First-principles data

trigonal platinum ditelluride (PtTe2) in P-3m1, (11-20) surface plane, 10.1 Å thick layer by PET-MAD-S 1.6 (machine-learned potential) → surface energy 0.83 J/m²